Simulation summary

Crystal	Symmetry	Case	Functional	Remark	Specific surface energy [J m⁻²]
cubic CoRhTiZn	F-43m, #216	(110) slab, thickness t = 10.4 Å	HISS	doubtful: it includes the strain energy of another functional's geometry	2.65